Computed values

With r2SCAN, we obtain for triclinic LuSc3O6 [P1] a formation energy of -3.85 eV/atom.

Calculations on Ti3MnN [Pm-3m] with r2SCAN yield a formation energy of -0.89 eV/atom.

Calculations on cubic ScCrF6 [Fm-3m] with r2SCAN+U yield a crystal density of 2.92 g/cm3 and an energy relative to competing phases of 7 meV atom⁻¹.

With r2SCAN+rVV10, we obtain for rhombohedral Hf2SnO5 [R3m] a calculated bandgap of 2.60 eV.